Task: estimate the TM result for TiZrGe2O8 (I-4, #82) (remark: doubtful).
Answer: hole conductivity effective mass (directional harmonic mean) 1.619 m_0

Task: estimate the r²SCAN result for TaLi7O6 (R3, #146) (+3% shear strain between [11-20] and [1-100]).
Answer: hole conductivity effective mass (directional harmonic mean) 1.215 m_0, ΔE vs. the undeformed cell 1.482 meV per atom and shear stress τ 1.694 GPa

As measured, unstrained ZnTe (zincblende, F-43m) has a hole mass of 0.6 m_e.
Q: What does r²SCAN give for zinc telluride (P6422, #181) (-2% biaxial strain in the (10-10) plane)?
A: The hole conductivity effective mass (directional harmonic mean) is 0.191 m_0, the ΔE vs. the undeformed cell is 7.693 meV per atom and the average in-plane stress (σxx + σyy)/2 (tensile > 0) is -2.354 GPa.

Q: What does PBEsol give for La4Ti3O12 (R-3) (+3.6% shear strain between [11-20] and [1-100])?
A: The hole conductivity effective mass (directional harmonic mean) is 1.213 m_0, the ΔE vs. the undeformed cell is 4.457 meV per atom and the shear stress τ is 3.293 GPa.

Q: What does rVV10 give for carbon ditelluride (Pbcn, #60)?
A: The hole conductivity effective mass (directional harmonic mean) is 0.299 m_0.

Q: What does r²SCAN+D3(BJ) give for OCl2 (I41/amd, #141) (remark: doubtful)?
A: The hole conductivity effective mass (directional harmonic mean) is 2.253 m_0.

Q: What does r²SCAN give for ZnCd2Mg3Se6 (P-4m2, #115)?
A: The hole conductivity effective mass (directional harmonic mean) is 0.433 m_0.

Q: What does rVV10 give for C6H12N2S4 (P-1) (remark: doubtful)?
A: The hole conductivity effective mass (directional harmonic mean) is 1.885 m_0.

Task: estimate the PBEsol+SOC result for MgBaO2 (P4/nmm, #129) (remark: doubtful).
Answer: hole conductivity effective mass (directional harmonic mean) 1.426 m_0

Q: What does GLLB-SC give for ScGe3O6H3 (R3m, #160) (at 3 GPa)?
A: The hole conductivity effective mass (directional harmonic mean) is 3.745 m_0.

Task: estimate the rev-vdW-DF2 result for Pb4SSe2Te (C2/m, #12) (-0.75% biaxial strain in the (001) plane) (remark: doubtful: the gap is so narrow that the bands may be inverted).
Answer: hole conductivity effective mass (directional harmonic mean) 0.113 m_0

In the lab, unstrained SiC (phase not stated) shows a hole mass of 1 m_e (mean value).
Task: estimate the r²SCAN+D4 result for 87R-silicon carbide (R3m, #160) (+2.4% biaxial strain in the (0001) plane, other dimensions held) (remark: doubtful: the result may have an error that comes from the set-up or the analysis).
Answer: hole conductivity effective mass (directional harmonic mean) 0.573 m_0

Q: What does PBEsol give for indium niobate (P2/c, #13) (+1.6% uniaxial strain along [100], other dimensions held)?
A: The hole conductivity effective mass (directional harmonic mean) is 1.943 m_0, the ΔE vs. the undeformed cell is 2.096 meV per atom and the σ (uniaxial, tension positive) is 3.982 GPa.

Q: What does r²SCAN give for TiHfCa2O6 (I4/m, #87) (at 3 GPa) (remark: doubtful)?
A: The hole conductivity effective mass (directional harmonic mean) is 0.735 m_0.

Q: What does r²SCAN give for Al6P2AsSb3 (P3m1, #156)?
A: The hole conductivity effective mass (directional harmonic mean) is 0.298 m_0, the modulus of rigidity (Hill average) is 37.98 GPa, the VRH-averaged elastic modulus E is 95.82 GPa, the elastic modulus C11 is 121.2 GPa and the elastic modulus C12 is 42.83 GPa.

Q: What does AM05 give for Be2CsI5 (C2, #5) (remark: doubtful)?
A: The hole conductivity effective mass (directional harmonic mean) is 0.919 m_0.